OH-terminated amorphous SiO$_2$ (4.1 OH/nm²), reaction O-H* + O-B(OH)2* → (O)2B(OH)* + H2O (condensation; following O-H* + BCl3 → O-BCl2* + HCl and then O-BCl2* + H2O → O-BCl(OH)* + HCl and then O-BCl(OH)* + H2O → O-B(OH)2* + HCl; the grafted B is bonded to one O of the surface), cell cross-section 1.45 nm² parallel to the surface by r2SCAN+rVV10 (remark: one patch of a glass that a learned potential made) → length of the new B-O bond in the product 1.37 Å